Crystal, Case, Functional, Remark, Adsorption energy E_ads (negative = bound) [eV]
H2O on the hfac-covered Rh(111) surface (1.3 hfac nm⁻²), "1.57 nm² cell, hfac: hexafluoroacetylacetonate", rev-vdW-DF2, this method missed its lab check on clean surfaces, -1.05